Simulation summary

| Crystal | Symmetry | Case | Functional | Remark | Result |
|---|---|---|---|---|---|
| AuInTe<sub>2</sub> (gold indium telluride) | #4 | - | hybrid DFT (HSE06) | - | calculated maximum bandgap in the neighbourhood of the Fermi energy 0.716 eV; calculated energy gap between occupied and unoccupied states 0.716 eV |
| ZnIn2GeN4 | I-42m | (100) surface, 9.5 Å film | DFT (PBEsol) | - | specific surface energy 2.40 J/m^2 |
| Lu<sub>2</sub>AlGaC<sub>2</sub> (lutetium aluminum gallium carbide) | #6 | - | hybrid DFT (HSE06) | - | calculated E<sub>gap</sub> 0.00 eV |
| Mn<sub>4</sub>ZnGaC<sub>2</sub> (manganese zinc gallium carbide) | #187 | neutral gallium vacancy (V<sub>Ga</sub>), 32-atom host supercell | r2SCAN+rVV10 | - | density of states within about 0.4 eV of the Fermi energy 0.417 states/eV per atom; spin polarization near the Fermi level -29.08 %; net spin magnetisation per cell 38.62 μ_B; maximum spin magnetic moment on a single atom 2.558 μ_B |
| IrSn intermetallic | #164 | substitutional beryllium impurity at the iridium site (Be<sub>Ir</sub>), substitution level 1/18 | r2SCAN+D3(BJ)-ATM | - | density of states within about 0.4 eV of the Fermi energy 0.409 states/eV per atom |
| Ba<sub>2</sub>BiNbO<sub>6</sub> (barium bismuth niobium oxide) | #12 | substitutional zinc impurity at the bismuth site (Zn<sub>Bi</sub>), substitution level 1/4 | mBEEF | doubtful: it includes the strain energy of another functional's geometry | substitutional energy 0.13 eV |
| Cu2HgSnTe4 | I-42m | Cr_Hg, 1/4 substitution | PBEsol+DMFT | - | largest screened d-shell local moment in the paramagnetic phase 4.629 μ_B; largest unscreened (instantaneous) d-shell local moment 4.672 μ_B |
| Pt<sub>4</sub>Zn<sub>2</sub>CdAl intermetallic | #38 | - | hybrid DFT (HSE06) | - | heat of formation -0.75 eV per atom |
| Ta<sub>7</sub>Se<sub>12</sub> (tantalum selenide) | #12 | - | optB88-vdW | - | density of states within about 0.4 eV of the Fermi energy 0.500 states/eV per atom |
| Mg<sub>12</sub>RhIn<sub>3</sub> intermetallic | #123 | neutral magnesium vacancy (V<sub>Mg</sub>) (site 4 of 5), 32-atom host supercell | DFT (r2SCAN) | - | average nearest-neighbor outward relaxation at the defect site -0.117 Å; largest displacement of a host atom 0.643 Å |
| ScHfPt<sub>6</sub> intermetallic | #123 | neutral hydrogen interstitial (H<sub>i</sub>), relative to the pure elements, supercell of 32 atoms | hybrid DFT (HSE06) | doubtful: it includes the strain energy of another functional's geometry | energy of formation 0.33 eV |
| Cr<sub>2</sub>InTe<sub>4</sub> (chromium indium telluride) | #141 | substitutional tin impurity at the chromium site (Sn<sub>Cr</sub>), substitution level 1/8 | hybrid DFT (HSE06) | - | density of states within about 0.4 eV of the Fermi energy 0.241 states/eV per atom; spin polarization near the Fermi level 73.13 %; net spin magnetisation per cell 23.62 μ_B; maximum spin magnetic moment on a single atom 3.752 μ_B |
| CrCoGe (chromium cobalt germanide) | #194 | substitutional gallium impurity at the germanium site (Ga<sub>Ge</sub>), substitution level 1/12 | hybrid DFT (HSE06) | - | density of states within about 0.4 eV of the Fermi energy 0.351 states/eV per atom; spin polarization near the Fermi level 23.55 %; net spin magnetisation per cell 42.2 μ_B; maximum spin magnetic moment on a single atom 2.962 μ_B |
| Ru4Pt3 | I4/mmm | (110) surface, 9.5 Å film | DFT (r2SCAN) | - | work function 5.17 eV |
| neptunium triiodide | #176 | - | HISS | not the ground state | calculated E<sub>gap</sub> 3.17 eV |
| Hf2IrAl3 | P63/mmc | neutral Al vacancy, 36-atom cell | DFT (PBEsol) | - | density of states within about 0.4 eV of the Fermi energy 0.818 states/eV per atom |